Simulation summary

| formula | space group | method | result |
|---|---|---|---|
| cubic double perovskite Sr₂CrWO₆ | - | r2SCAN | formation energy -2.8 eV/atom |
| LiScSiAs | P4/nmm | PBEsol | logarithmic mean energy of the phonons that couple 21.9 meV; London penetration depth without defects 60 nm; coherence length without defects 70 nm; spread of the superconducting gap over the Fermi surface 35 %; product of λ and the phonons' mean square energy 452 meV² |